Compound & Functional & Calculated minimum vertical gap between the valence and conduction bands [eV] \\
\hline
cubic hafnium tungstate & HSE06 & 5.54 \\